Al hopping along the coincidence-site interface of Rh(111) with Si-terminated cubic 3C-SiC(111), near-coincidence 4:3 cell, rotated through 30°, SiC layer under 0.7% and 0.7% in-plane strain / RPBE (remark: the same calculation in r2SCAN missed its lab check; an idealized interface) / vacancy-mediated migration barrier of substitutional Al on Rh sites along [-101], as an Al–vacancy pair 1.49 eV / vacancy-mediated migration barrier of substitutional Al on Rh sites along [1-21], as an Al–vacancy pair 1.49 eV